- HfZrMo₂N₄ [P6̄m2], superlattice with 2/2 periodicity: DFT-PBE heat of formation -0.9 eV/atom
- Ba₂TeSe [P4/mmm], superlattice with 1/1 periodicity: DFT-PBEsol ρ_calc 5.124 g/cm³, mean nearest-neighbour distance 3.390 Å, a 4.794 Å, length of lattice vector c 6.785 Å, average distance between Te and its 6 nearest neighbours 3.391 Å, average distance between Se and its 6 nearest neighbours 3.391 Å